Computed values

When In-site Pt (Pt_In) in rocksalt InAs (1 in 16) is calculated with SevenNet-0 (machine-learned potential), the energy of substitution is -0.42 eV.
When SrCaZr2O6 in Pmn21 is calculated with DFT-LDA (remark: doubtful), the hole conductivity effective mass (directional harmonic mean) is 4.317 mₑ.
When Sc2PBi in R-3m is calculated with GGA-PBEsol, the elastic constant C13 is 70.22 GPa, the elastic constant C33 is 117.8 GPa, the elastic constant C44 is 49.68 GPa, the ν (Hill average) is 0.358, the polycrystalline longitudinal sound velocity is 4.291 km s⁻¹ and the polycrystalline transverse sound velocity is 2.018 km s⁻¹.
We ran PET-OMat-S (machine-learned potential) on ZrTa2Al4 in I4/mmm and found that its mean atomic volume is 17.7 Å³/atom.
We ran GGA-PBEsol on CrRu5 in Cm and found that its length of lattice vector a is 9.604 angstrom, its b-axis lattice constant is 2.676 angstrom, its c-axis length is 6.257 angstrom, its D_calc is 11.85 g/cm3, its average nearest-neighbor distance ⟨dNN⟩ is 2.584 angstrom and its cell angle beta (conventional cell) is 103.6 °.
We ran r²SCAN on YbIn3 in Pm-3m and found that its length of lattice vector a is 4.604 angstrom, its D_calc is 8.804 g/cm3, its average nearest-neighbor distance ⟨dNN⟩ is 3.256 angstrom and its shortest interatomic distance is 3.256 angstrom. When it is measured, a = 4.616 Å (ordered Cu3Au type).
We ran r²SCAN on a neutral Cl vacancy in RbCdInCl6 in P312 (27-atom cell, from the pure elements) and found that its defect formation enthalpy ΔHf is 3.20 eV.
When Zn-site Al (Al_Zn) in LaZnC in C2/m (1 in 8) is calculated with optB88-vdW (remark: doubtful: it includes the strain energy of another functional's geometry), the energy of substitution is -0.17 eV.
When Sn-site In (In_Sn) in ZrSnS3Se in Pmn21 (1 in 4) is calculated with r²SCAN (remark: doubtful: it includes the strain energy of another functional's geometry), the energy of substitution is 0.36 eV.
When Zr6C2N in P42/mnm is calculated with HSE, the calculated band gap is 0.00 eV.
We ran MACE-MPA-0 (machine-learned potential) on Ir4NbSn7 in Amm2 (middle pair) and found that its pair interaction energy (negative = attractive) is -0.146 eV.
We ran sX-LDA on a (010)-oriented Sr3As2 surface in Immm (8.9 Å film) (remark: doubtful: it includes the strain energy of another functional's geometry) and found that its surface formation energy is 0.47 J m-2.
We ran PET-MAD-S 1.6 (machine-learned potential) on the (100) surface of LaPdSb2 in P4/nmm (6.7 Å film) and found that its surface formation energy is 0.87 J m-2.
We ran r²SCAN on a (10-10)-oriented PdNiCu2 surface in R-3m (6.7 Å film) and found that its net magnetization is 0.16 μB/atom.
When a 2D sheet of La2SnI2 in P-3m1 (3 layers) is calculated with HSEsol, the ionization energy is 4.72 eV.
We ran BLYP on Ru substituting for Zr in AlB2-type ZrB2 in P6/mmm (1 in 8) (remark: doubtful: it includes the strain energy of another functional's geometry) and found that its energy of substitution is 3.72 eV.
When Hf2TaTe6 in C2/m is calculated with r2SCAN+D3(BJ), the length of lattice vector a is 17.84 angstrom, the b-axis lattice constant is 3.858 angstrom, the c-axis length is 8.295 angstrom, the D_calc is 8.006 g/cm3, the average nearest-neighbor distance ⟨dNN⟩ is 2.836 angstrom and the cell angle beta (conventional cell) is 108.7 °.
We ran DFT-LDA on Mg2SeIBr in C2/m (remark: doubtful) and found that its hole conductivity effective mass (directional harmonic mean) is 0.528 mₑ.
We ran HSE on a neutral Te vacancy (V_Te) in CsRbTe in F-43m (24-atom cell) and found that its calculated largest energy gap near the Fermi level is 1.619 eV and its calculated energy gap between occupied and unoccupied states is 0.901 eV.
We ran PET-OMat-S (machine-learned potential) on neutral antisite Hg on the Te sublattice (Hg_Te) (next to 2 Cd and 2 Hg) in Cd4HgS3Te2 in Cm (30-atom cell, from the pure elements) and found that its defect formation enthalpy ΔHf is 1.60 eV.
We ran HSE on a neutral Ta vacancy (V_Ta) (site 1 of 3) in Ta5W3 in P4/mmm (32-atom cell, Ta-rich) (remark: doubtful: it includes the strain energy of another functional's geometry) and found that its defect formation enthalpy ΔHf is 5.79 eV.
We ran rev-vdW-DF2 on the (100) surface of Cs2TcBr4I2 in I4/mmm (7.8 Å film) and found that its vacuum work function is 5.46 eV.
We ran GGA-PBEsol on a (101)-oriented PdFeOTe surface in P4/nmm (10.5 Å film) (remark: doubtful: the cells may differ in a second way, such as a distortion that only some of them made, so their differences needn't come from the stated change) and found that its surface formation energy is 0.83 J m-2.
When a neutral Pd vacancy (V_Pd) in KNaPdS2 in Cmc21 (50-atom cell) is calculated with AK13 (remark: doubtful: the run may have ended in a false, metastable or unconverged electronic or spin state), the net magnetic moment of the simulation cell (spin only) is 0.009 Bohr magnetons and the max. atomic spin moment ms is 0.204 Bohr magnetons.
When the (101) surface of low cristobalite (SiO2) (12.3 Å film) is calculated with non-SCC DFTB (tight binding), the surface formation energy is 0.72 J m-2. In experiments on SiO2 (amorphous), the mean surface energy is 0.259 J/m² (296 K, surface in air, HF solution calorimetry).
When a (11-20)-oriented Ag3Cu2Al3 surface in P3m1 (5.7 Å film) is calculated with HSE, the vacuum work function is 4.11 eV.
When a (100)-oriented BaNiSnGe2 surface in I4mm (9.1 Å film) is calculated with r²SCAN, the vacuum work function is 3.47 eV.
When a (101)-oriented Ti2Cr surface in I4/mmm (14.5 Å film) is calculated with GGA-PBEsol, the vacuum work function is 3.52 eV.
We ran HSE on a neutral F vacancy (V_F) in SrCrF4 in I4/mcm (24-atom cell, from the pure elements) and found that its defect formation enthalpy ΔHf is 6.03 eV.
We ran TASK on a 2D sheet of AgAuCl4 in C2/c (2 layers) and found that its ionization energy is 7.08 eV.
We ran r2SCAN+D3(BJ) on GaAl4P4Sb in C2 and found that its electron band mass is 0.36 mₑ.
We ran HSE on Cl substituting for C (2-fold site) in Mg2C3 in P21/c (1 in 18) and found that its energy of substitution is 5.09 eV.